Calculated properties

formula & space group & case & functional & electronic density of states near the Fermi level (within about 0.2 eV) [states/eV per atom] \\
\hline
A15 V$_{3}$Au & - & uniaxial [001] strain of -0.5% & HSE & 0.590 \\
TiTaRe3 & Fmm2 & -3.6% biaxial strain in the (001) plane & mBEEF & 0.589 \\